Formula; Symmetry; Case; Functional; Remark; Quadrupole coupling eQVzz/h of ²⁷Al [MHz]; Field-gradient asymmetry η; Net spin on the atom (in its Voronoi cell) [electrons]; Net p spin on the atom (in its PAW sphere) [electrons]
alpha-aluminium oxide; #167; Al vacancy defect (Vac_Al), charge 0, spin 3/2, about C3 symmetry, nucleus: Al with 6 O at 1.86 to 1.97 Å, 3.0 Å from the atom with the most spin, mean of 3 alike; hybrid DFT (HSE06); the ground state is unsure; 1.39; 0.29; -0.002; -0.001